* GdBr3·6H2O (space group P2/c, No. 13): r2SCAN+rVV10 1s orbital population per H atom (occupied states) 0.4, band center ε_1s − E_VBM of occupied H states -6.77 eV, 4p orbital population per Br atom (occupied states) 5.6, band center ε_4p − E_VBM of occupied Br states -0.50 eV
* Zr4Nb2In3C3 (space group C2/c, No. 15): r²SCAN 5p orbital population per In atom (occupied states) 2.2, band center ε_5p − E_F of occupied In states -2.64 eV, 2p orbital population per C atom (occupied states) 3.2, band center ε_2p − E_F of occupied C states -3.82 eV